First-principles data

compound & space group & functional & excess enthalpy over a mechanical mixture of I41md TaAs and I41md NbAs [meV atom⁻¹] \\
\hline
ordered Ta$_{0.75}$Nb$_{0.25}$As & C2 & HSE06 hybrid DFT & -1.735 \\